Crystal; Case; Method; Remark; Result
GaSb (F-43m) with Be on 3.12% of the Ga sites (5.5×10²⁰ cm⁻³); periodic array of neutral dopants, at the undoped r2SCAN+rVV10 lattice, no spin-orbit coupling; r²SCAN; not checked against measurements; dopant scattering potential for holes (rms matrix element times cell volume, between states 0.52 Å⁻¹ apart and 0.30 eV from the band edge) 24 eV Å³
GaSb (F-43m) at a substitutional Ge doping level of 5.5×10²⁰ cm⁻³ (Sb-site dopant fraction x = 3.12%); without spin-orbit coupling, r2SCAN+rVV10 cell size and shape kept as before doping, periodically spaced neutral dopants; r²SCAN; not checked against measurements; dopant scattering potential for holes (rms matrix element times cell volume, between states 0.52 Å⁻¹ apart and 0.30 eV from the band edge) 30 eV Å³
Be-doped GaP (F-43m, 6.25% of Ga sites substituted, 1.5×10²¹ cm⁻³); periodically doped with neutral impurities, r2SCAN cell parameters from before doping, excluding SOC; LAK on r2SCAN geometries; not checked against measurements; dopant scattering potential for holes (rms matrix element times cell volume, between states 0.81 Å⁻¹ apart and 0.29 eV from the band edge) 20 eV Å³
indium-doped 4H-SiC (P6_3mc) with [In_C] = 3.8×10²⁰ cm⁻³ (0.781% of that sublattice); r2SCAN cell dimensions of the dopant-free crystal, periodic neutral dopants, h site 4-fold coordinated by Si, local point group 3m, spin-orbit effects excluded; LAK on r2SCAN geometries; "not checked against measurements; another form is close in energy, and other methods may prefer it"; dopant scattering potential for holes (rms matrix element times cell volume, between states 0.31 Å⁻¹ apart and 0.06 eV from the band edge) 76 eV Å³
InSb (F-43m) at a substitutional Zn doping level of 9.0×10²⁰ cm⁻³ (In-site dopant fraction x = 6.25%); without spin-orbit coupling, r2SCAN+rVV10 cell size and shape kept as before doping, periodically spaced neutral dopants; LAK on r2SCAN geometries; not checked against measurements; dopant scattering potential for holes (rms matrix element times cell volume, between states 0.68 Å⁻¹ apart and 0.27 eV from the band edge) 41 eV Å³
InAlP2 (P-4m2) doped with cadmium to 6.8×10²⁰ cm⁻³ (6.25% of the aluminum sites); atomically ordered alloy, neutral dopants on a regular lattice, r2SCAN cell of the dopant-free crystal, SOC off; r²SCAN; not checked against measurements; dopant scattering potential for holes (rms matrix element times cell volume, between states 0.55 Å⁻¹ apart and 0.19 eV from the band edge) 67 eV Å³
SiGe (F-43m) with Zn on 3.12% of the Ge sites (7.3×10²⁰ cm⁻³); ordered alloy, periodic array of neutral dopants, at the undoped r2SCAN lattice, no spin-orbit coupling; LAK on r2SCAN geometries; not checked against measurements; dopant scattering potential for holes (rms matrix element times cell volume, between states 0.57 Å⁻¹ apart and 0.34 eV from the band edge) 150 eV Å³
CdTe (F-43m) with P on 1.56% of the Te sites (2.3×10²⁰ cm⁻³); periodic array of neutral dopants, at the undoped r2SCAN+rVV10 lattice, no spin-orbit coupling; LAK on r2SCAN geometries; not checked against measurements; dopant scattering potential for holes (rms matrix element times cell volume, between states 0.42 Å⁻¹ apart and 0.12 eV from the band edge) 43 eV Å³
Be-doped AlP (F-43m, 6.25% of Al sites substituted, 1.5×10²¹ cm⁻³); periodically doped with neutral impurities, r2SCAN cell parameters from before doping, excluding SOC; TASK on r2SCAN geometries; not checked against measurements; dopant scattering potential for holes (rms matrix element times cell volume, between states 0.81 Å⁻¹ apart and 0.16 eV from the band edge) 42 eV Å³
GaAlAs2 (P-4m2) doped with carbon to 3.4×10²⁰ cm⁻³ (1.56% of the arsenic sites); atomically ordered alloy, neutral dopants on a regular lattice, r2SCAN cell of the dopant-free crystal, SOC off; r²SCAN; not checked against measurements; dopant scattering potential for holes (rms matrix element times cell volume, between states 0.48 Å⁻¹ apart and 0.17 eV from the band edge) 9 eV Å³
P-doped ZnSe (F-43m, 6.25% of Se sites substituted, 1.4×10²¹ cm⁻³); periodically doped with neutral impurities, r2SCAN cell parameters from before doping, excluding SOC; r²SCAN; not checked against measurements; dopant scattering potential for holes (rms matrix element times cell volume, between states 0.78 Å⁻¹ apart and 0.21 eV from the band edge) 100 eV Å³